Zn4Pt2LaCa [Amm2, no. 38] | r²SCAN | density of states at the Fermi energy: 0.48 per eV per atom
CrCoS3 [P2_1/m, no. 11] | r²SCAN | on-site magnetic moment m_Co: 0.15 μB | on-site magnetic moment m_Cr: 2.69 μB